Calculated properties

PBEsol run on trigonal HfZrC (hafnium zirconium carbide) (P3m1), (112̄0) facet, film thickness 6.5 Å finished: work function = 3.2 eV
PBEsol run on Ti3Zn2O, (001) film, about 8 Å thick (on the ordered crystal's own axes), with Cr for the outermost Ti finished: work function = 4.1 eV